r²SCAN-D4//ωB97X-D3(BJ) gives gaseous Rh(allyl)3 (name: tris(allyl)rhodium) (remark: not checked against measurements) a vertical ionization energy of 7.51 eV, an adiabatic IE of 6.84 eV, an EA_ad (rearranged anion structure) of 0.19 eV and a vertical detachment energy of the rearranged negative ion of 1.32 eV.
r²SCAN+rVV10 gives Cl-passivated Si(111) slab, one Cl per top Si atom, with 6.9 Cl per square nanometre adsorbed on it (simulation cell with a 1.15 nm² cross-section parallel to the surface) (remark: a rebuilt layer, which a real surface needn't reach) a mean Bader charge per added chlorine atom bonded to 1 Si of -0.76 e and an average Cl–Si distance for added Cl with 1 bonded Si neighbours of 2.053 Å.